First-principles data

r2SCAN+rVV10 run on β-Si3N4(0001) surface terminated with 6.0 NH2 and 6.0 NH per nm², band of the symmetric N-H stretch of weakly hydrogen-bonded NH2 bonded to Si (6 modes per cell) at the reacting site before the step N-H* + HfBr4 → N-HfBr3* + HBr, cell area 1.5 nm² finished: mean bond length ⟨r⟩ of the stretching bonds = 1.011 Å, axial component of the bond's Cartesian interatomic force constant = 41.8 eV/Å², H-bond length d(H···N) = 2.24 Å
rev-vdW-DF2 run on amorphous SiO2 with a surface OH density of 4.1 nm⁻², band of the antisymmetric C-H stretch of CH3 bonded to N (the higher in wavenumber of 2 such; one mode per cell) at the reacting site after the step O-H* + (O)2Hf(NEtMe)2* → (O)3Hf(NEtMe)* + HNEtMe (earlier: Hf(NEtMe)4 binds at O-H and loses NEtMe as HNEtMe, then the grafted group loses NEtMe as HNEtMe to another O-H), cell area 1.5 nm² (remark: one small patch, and a learned potential made the glass; the product may have lower forms) finished: mean bond length ⟨r⟩ of the stretching bonds = 1.101 Å